Computed values

SiO2/Si0.75Ge0.25(001) stack with the Si0.75Ge0.25 coherently strained to silicon, Ge atom (bonded to 3 Si at 2.39 to 2.72 Å and 1 Ge at 2.43 Å; 2.1 Å from the defect's centre; 7.7 Å into the Si0.75Ge0.25 from the other interface) at a Si vacancy (charge -2; 8.9 Å into the Si0.75Ge0.25 from the interface) in a stack; HSE06 (remark: one small model of the interface; the alloy is an ordered stand-in); ground-state Ge partial charge from intrinsic atomic orbitals: -0.17 e
Si(100)-(2×1), with one OH and one H on each dimer, and every OH on the same side of the row, band of the Si-O stretch of OH bonded to Si (mixed with the motion of the slab's own bonds; 4 modes per cell), 1.2 nm² cell; PBEsol; mean bond distance of the stretching bonds: 1.677 Å